Calculated properties

Within HSE06, GaAl2As3 (P3m1, No. 156) (+2.4% biaxial strain in the (0001) plane) is found to have a conduction-band effective mass of 0.11 m_e.

KNiO6I (P312, No. 149) was studied in PBEsol (remark: doubtful: two programs disagree under PBEsol), where its conduction-band effective mass equals 3.47 m_e.

C2H8N2 (P2_1/c, No. 14) (at 1 GPa) was studied in HSE06+D3, where its conduction-band effective mass equals 0.62 m_e.

NaCdI3 (R-3) (+2% biaxial strain in the (0001) plane) was studied in HSE06, where its conduction-band effective mass equals 0.29 m_e.

C12H8N2O4 (P-1, No. 2) (at 4 GPa) was studied in HSEsol (remark: doubtful), where its conduction-band effective mass equals 0.83 m_e.

MgSbTe2Cl (C2/m, No. 12) was studied in mBEEF (remark: doubtful), where its conduction-band effective mass equals 0.29 m_e.

ZrMo2O8 (zirconium molybdate) (P-3m1, No. 164) (-1% uniaxial strain along [1-100]) was studied in r2SCAN+D3(BJ) (remark: doubtful: it relaxed to a cell whose proportions differ from the given one's by over 8%), where its conduction-band effective mass equals 1.00 m_e.

Within WC, NaAgTlAlS4 (I-4) is found to have a conduction-band effective mass of 0.26 m_e.

Within LDA, Mg2PbZnS4 (P3m1, No. 156) is found to have a conduction-band effective mass of 0.69 m_e.

SrPbW2O8 (I-4) was studied in r2SCAN (remark: doubtful: two programs disagree under PBEsol), where its conduction-band effective mass equals 1.46 m_e.

C10H24Cu2N4O8 (P-1, No. 2) was studied in rev-vdW-DF2+U (remark: not the ground state; doubtful), where its conduction-band effective mass equals 5.09 m_e.

Within rVV10, VS2H (R3m, No. 160) (on the lattice of TaS2H) is found to have a conduction-band effective mass of 1.56 m_e.

Within HSE06, Ag2MgGeS4 (I-42m) is found to have a conduction-band effective mass of 0.19 m_e.

Within HSE06+D3, C2N4O4Se3 (C2/c, No. 15) (on the lattice of C2N4O4S3) is found to have a conduction-band effective mass of 2.16 m_e.

Within HSE06, thortveitite-type zinc pyrovanadate (-1.5% biaxial strain in the (001) plane) (remark: doubtful) is found to have a conduction-band effective mass of 1.29 m_e.

RbScSSe (R3m, No. 160) was studied in PBEsol, where its conduction-band effective mass equals 0.61 m_e.